{"formula": "BiScO2", "sg": "P63/mmc", "xc": "r2SCAN", "crystallographic density D_x [g/cc]": 7.45, "decomposition energy (negative if stable) [meV/atom]": 134, "cohesive energy per atom [eV atom⁻¹]": 5.54, "density of states at the Fermi level [per eV per atom]": 0.11}
{"formula": "Rb₂CrF₈", "sg": "#62", "xc": "r2SCAN+rVV10", "crystallographic density D_x [g/cc]": 3.97, "decomposition energy (negative if stable) [meV/atom]": 93, "cohesive energy per atom [eV atom⁻¹]": 3.60}
{"formula": "La₄N₃", "sg": "#12", "xc": "r2SCAN+rVV10", "crystallographic density D_x [g/cc]": 6.69, "decomposition energy (negative if stable) [meV/atom]": 25, "cohesive energy per atom [eV atom⁻¹]": 5.83, "density of states at the Fermi level [per eV per atom]": 0.45}
{"formula": "NaCo₂Si₃", "sg": "#63", "xc": "r2SCAN+rVV10", "crystallographic density D_x [g/cc]": 4.45, "decomposition energy (negative if stable) [meV/atom]": 107, "cohesive energy per atom [eV atom⁻¹]": 4.53, "density of states at the Fermi level [per eV per atom]": 0.42}
{"formula": "Zr₆As₂O", "sg": "#12", "xc": "r2SCAN", "crystallographic density D_x [g/cc]": 7.11, "decomposition energy (negative if stable) [meV/atom]": 38, "cohesive energy per atom [eV atom⁻¹]": 6.06, "density of states at the Fermi level [per eV per atom]": 0.54}
{"formula": "TmFe6Sn6", "sg": "P6/mmm", "xc": "r2SCAN", "crystallographic density D_x [g/cc]": 8.94, "decomposition energy (negative if stable) [meV/atom]": 61, "density of states at the Fermi level [per eV per atom]": 0.42}
{"formula": "Sc₄HfN₄", "sg": "#8", "xc": "r2SCAN", "crystallographic density D_x [g/cc]": 5.96, "cohesive energy per atom [eV atom⁻¹]": 6.54, "density of states at the Fermi level [per eV per atom]": 0.328}
{"formula": "Nb2CS MAX phase", "sg": "P63/mmc", "xc": "r2SCAN+rVV10", "crystallographic density D_x [g/cc]": 6.96, "decomposition energy (negative if stable) [meV/atom]": 1, "cohesive energy per atom [eV atom⁻¹]": 7.06, "density of states at the Fermi level [per eV per atom]": 0.42}
{"formula": "CoSc₇W₁₂O₄₈", "sg": "#1", "xc": "r2SCAN", "crystallographic density D_x [g/cc]": 4.59, "decomposition energy (negative if stable) [meV/atom]": 17, "cohesive energy per atom [eV atom⁻¹]": 6.58}
{"formula": "Ca₃EuO₄", "sg": "#123", "xc": "r2SCAN", "crystallographic density D_x [g/cc]": 4.83, "decomposition energy (negative if stable) [meV/atom]": 31, "cohesive energy per atom [eV atom⁻¹]": 5.61, "density of states at the Fermi level [per eV per atom]": 0.10}
{"formula": "W₇Mo", "sg": "#123", "xc": "r2SCAN", "crystallographic density D_x [g/cc]": 18.08, "decomposition energy (negative if stable) [meV/atom]": 1, "cohesive energy per atom [eV atom⁻¹]": 7.68, "density of states at the Fermi level [per eV per atom]": 0.43}
{"formula": "Pt5SnSi", "sg": "P4/mmm", "xc": "r2SCAN", "crystallographic density D_x [g/cc]": 16.72, "decomposition energy (negative if stable) [meV/atom]": -13, "cohesive energy per atom [eV atom⁻¹]": 5.76, "density of states at the Fermi level [per eV per atom]": 0.14}
{"formula": "Mg₃ZnTe₄", "sg": "#215", "xc": "r2SCAN+rVV10", "crystallographic density D_x [g/cc]": 4.20, "decomposition energy (negative if stable) [meV/atom]": 15, "cohesive energy per atom [eV atom⁻¹]": 3.03}
{"formula": "Mg₂Hg₃S₅", "sg": "#119", "xc": "r2SCAN+rVV10", "crystallographic density D_x [g/cc]": 5.56, "decomposition energy (negative if stable) [meV/atom]": 54, "cohesive energy per atom [eV atom⁻¹]": 2.88}
{"formula": "Ba₃ZnO₄", "sg": "#167", "xc": "r2SCAN+rVV10", "crystallographic density D_x [g/cc]": 6.12, "decomposition energy (negative if stable) [meV/atom]": 29, "cohesive energy per atom [eV atom⁻¹]": 5.04}
{"formula": "Ba₁₂TiRu₃O₂₈", "sg": "#1", "xc": "r2SCAN", "crystallographic density D_x [g/cc]": 5.81, "decomposition energy (negative if stable) [meV/atom]": 186, "cohesive energy per atom [eV atom⁻¹]": 5.00}
{"formula": "Cs2Ga2As2O", "sg": "C2/m", "xc": "r2SCAN+rVV10", "crystallographic density D_x [g/cc]": 5.22, "decomposition energy (negative if stable) [meV/atom]": 5, "cohesive energy per atom [eV atom⁻¹]": 3.39}
{"formula": "AsTeS₂", "sg": "#1", "xc": "r2SCAN", "crystallographic density D_x [g/cc]": 3.33, "decomposition energy (negative if stable) [meV/atom]": 49}
{"formula": "AgIn₃P₂Te₂", "sg": "#8", "xc": "r2SCAN", "crystallographic density D_x [g/cc]": 5.39, "decomposition energy (negative if stable) [meV/atom]": 49, "cohesive energy per atom [eV atom⁻¹]": 3.00}
{"formula": "ZrTaCu", "sg": "#129", "xc": "r2SCAN", "crystallographic density D_x [g/cc]": 10.62, "decomposition energy (negative if stable) [meV/atom]": 65, "cohesive energy per atom [eV atom⁻¹]": 5.89, "density of states at the Fermi level [per eV per atom]": 0.86}
{"formula": "NaTh₄Se₅", "sg": "#139", "xc": "r2SCAN", "crystallographic density D_x [g/cc]": 8.60, "decomposition energy (negative if stable) [meV/atom]": 16, "cohesive energy per atom [eV atom⁻¹]": 5.47, "density of states at the Fermi level [per eV per atom]": 0.49}
{"formula": "MgAl₂S₄", "sg": "#74", "xc": "r2SCAN", "crystallographic density D_x [g/cc]": 2.64, "decomposition energy (negative if stable) [meV/atom]": 44, "cohesive energy per atom [eV atom⁻¹]": 4.31}
{"formula": "Rb₃NaPb₄", "sg": "#63", "xc": "r2SCAN", "crystallographic density D_x [g/cc]": 5.49, "decomposition energy (negative if stable) [meV/atom]": -12, "cohesive energy per atom [eV atom⁻¹]": 2.18}
{"formula": "(SF6)7(AsF6)", "sg": "Im-3m", "xc": "rev-vdW-DF2", "crystallographic density D_x [g/cc]": 2.44, "decomposition energy (negative if stable) [meV/atom]": 16, "density of states at the Fermi level [per eV per atom]": 0.41}
{"formula": "YAB (YAl₃(BO₃)₄)", "sg": "#155", "xc": "r2SCAN", "crystallographic density D_x [g/cc]": 3.74, "decomposition energy (negative if stable) [meV/atom]": -19, "cohesive energy per atom [eV atom⁻¹]": 6.77, "experimental value": "density = 3.72 g/cm³ (huntite type, single crystal)"}
{"formula": "La3N2", "sg": "P-3m1", "xc": "r2SCAN+rVV10", "crystallographic density D_x [g/cc]": 6.42, "decomposition energy (negative if stable) [meV/atom]": 3, "cohesive energy per atom [eV atom⁻¹]": 5.75, "density of states at the Fermi level [per eV per atom]": 0.47}
{"formula": "SrZnAsF", "sg": "#129", "xc": "r2SCAN", "crystallographic density D_x [g/cc]": 5.35, "decomposition energy (negative if stable) [meV/atom]": -18, "cohesive energy per atom [eV atom⁻¹]": 3.87}
{"formula": "AlGeO₃", "sg": "#162", "xc": "r2SCAN", "crystallographic density D_x [g/cc]": 4.20, "decomposition energy (negative if stable) [meV/atom]": 18, "cohesive energy per atom [eV atom⁻¹]": 5.64}
{"formula": "Na₅GdMo₄O₁₆", "sg": "#88", "xc": "r2SCAN", "crystallographic density D_x [g/cc]": 4.08, "decomposition energy (negative if stable) [meV/atom]": -1, "cohesive energy per atom [eV atom⁻¹]": 5.39}
{"formula": "CdZn₄Te₅", "sg": "#82", "xc": "r2SCAN", "crystallographic density D_x [g/cc]": 5.64, "decomposition energy (negative if stable) [meV/atom]": 4, "cohesive energy per atom [eV atom⁻¹]": 2.39}
{"formula": "SrHg₂In₂", "sg": "#139", "xc": "r2SCAN+rVV10", "crystallographic density D_x [g/cc]": 8.98, "decomposition energy (negative if stable) [meV/atom]": -10, "cohesive energy per atom [eV atom⁻¹]": 2.18, "density of states at the Fermi level [per eV per atom]": 0.38}
{"formula": "La₄Pb₂C", "sg": "#139", "xc": "r2SCAN", "crystallographic density D_x [g/cc]": 7.25, "decomposition energy (negative if stable) [meV/atom]": 35, "cohesive energy per atom [eV atom⁻¹]": 4.78, "density of states at the Fermi level [per eV per atom]": 0.12}